With MS1, we obtain for a neutral aluminum-on-yttrium antisite defect (Al_Y) (17-fold site) in Y3Ru2Al9 (Immm, orthorhombic) (supercell of 28 atoms) (remark: doubtful: the average over energy may be far from the value at the Fermi level itself, and can even change the other way) a density of electronic states g(E) within roughly 0.4 eV on either side of the Fermi level of 0.373 states/eV per atom.
Calculations on the neutral sulfur vacancy (V_S) in chalcopyrite-type silver iron sulfide (supercell of 40 atoms) with r²SCAN yield a greatest distance moved by any host atom of 1.108 Å.
Calculations on ordered Cd0.5Hg0.5S (Pmc21, orthorhombic) with r²SCAN+rVV10 yield a calculated Eg^dir of 0.675 eV.
Calculations on the (010) surface plane of Ta2Nb7 (C2/m, monoclinic) (7.0 Å slab) with r²SCAN yield a workfunction of 4.69 eV.
Calculations on a neutral tellurium-on-cadmium antisite defect (Te_Cd) (site 1 of 3) in Mg3Cd3S2Te4 (P1, triclinic) (supercell of 36 atoms) with LDA yield a calculated largest Eg near the Fermi energy of 0.707 eV and a calculated energy separation between the highest filled and lowest empty states of 0.707 eV.
Calculations on a vanadium dopant on a hafnium site in HfTi4NbN6 (P4mm, tetragonal) (sublattice concentration 1/4) with r²SCAN yield a density of electronic states g(E) within roughly 0.4 eV on either side of the Fermi level of 0.421 states/eV per atom.
With rMS-RPBEl, we obtain for Ag substituting for Cu (site 3 of 3) in PdCu6 (R-3m) (1 in 24) a density of electronic states g(E) within roughly 0.4 eV on either side of the Fermi level of 0.303 states/eV per atom.
Calculations on Bi substituting for Te (next to 3 Ga) in a sheet of In2Ga4Te3S3 (1 in 9) with LDA (remark: doubtful: it includes the strain energy of another functional's geometry) yield a substitutional energy of 1.29 eV.
With r²SCAN, we obtain for Fe2RhPd (P4/mmm, tetragonal) a density of electronic states g(E) within roughly 0.4 eV on either side of the Fermi level of 0.614 states/eV per atom and a maximum atom-resolved spin moment of 3.384 Bohr magnetons.
With r²SCAN, we obtain for the (110) surface plane of Fe2Ir (C2/m, monoclinic) (7.9 Å slab) a workfunction of 4.34 eV.
Calculations on a germanium dopant on an indium site (Ge_In) (site 2 of 3) in Ag3CuIn4Te8 (P-4, tetragonal) (sublattice concentration 1/8) with HSE06 yield a calculated largest Eg near the Fermi energy of 0.281 eV and a calculated energy separation between the highest filled and lowest empty states of 0.000 eV.
Calculations on a bismuth dopant on a lead site (Bi_Pb) in Pb2CdS2Se (I4/mmm, tetragonal) (sublattice concentration 1/10) with optB88-vdW yield a density of electronic states g(E) within roughly 0.4 eV on either side of the Fermi level of 0.156 states/eV per atom.
With HSE06, we obtain for the (100) surface plane of ordered Cd0.4Zn0.6Se (I-4m2, tetragonal) (8.2 Å slab) an EA of 3.79 eV.
With rVV10, we obtain for BiSeI (P21/m) an electron band mass of 0.20 m0.
With HSE06+D3(BJ), we obtain for HgInTeI (P3m1) a V/N of 34.7 A^3/atom.
Calculations on a carbon dopant on a nitrogen site (C_N) (next to 1 Ga and 3 In) in InGaNAs (Cm, monoclinic) (sublattice concentration 1/8) with GGA-PBEsol yield a substitutional energy of 1.85 eV.
Calculations on the (001) surface plane of BTO (C2/m, monoclinic) (18.1 Å slab) with HISS+SOC yield a calculated Eg^dir of 5.571 eV. In experiments on bulk BaTiO3 (P4mm), the smallest direct gap is 3.05 eV (298 K, optical absorption).
With GGA-PBEsol, we obtain for In6AlSb7 (P1) a unit cell dimension a of 6.475 Å, a lattice parameter b of 7.901 Å and a unit cell dimension c of 10.23 Å.
With r²SCAN, we obtain for a sulfur dopant on an arsenic site (S_As) in MgSnPAs (I212121, orthorhombic) (sublattice concentration 1/8) a unit cell dimension a of 5.897 Å, a lattice parameter b of 6.031 Å, a unit cell dimension c of 11.80 Å, an avg. dopant–NN distance (4 neighbors) of 2.591 Å and a change in average atomic volume of -0.219 %.
With vdW-DF3-opt2, we obtain for a slab cut parallel to the (010) plane of cadmium germanium nitride (around 14 Å in thickness, indices relative to the ordered structure's axes, outermost Cd exchanged for Hg) an EA of 5.21 eV.
With SOGGA, we obtain for PrCu2Sn2 (P4/nmm, tetragonal) a density of electronic states g(E) within roughly 0.2 eV on either side of the Fermi level of 1.894 states/eV per atom, a spin polarization around the Fermi energy of 80.02 % and a maximum atom-resolved spin moment of 2.008 Bohr magnetons.
Calculations on Hg2SnSiAs4 (I-4, tetragonal) with GGA-PBEsol yield a V/N of 25.9 A^3/atom.
Calculations on CoRhAs2S2 (P21, monoclinic) with revTPSS (remark: doubtful: it includes the strain energy of another functional's geometry) yield a mixing energy relative to RhAsS and CoAsS in the P213 structure of 14.29 meV per atom.
With HSE06, we obtain for half-Heusler ZrNiBi a V/N of 20.0 A^3/atom.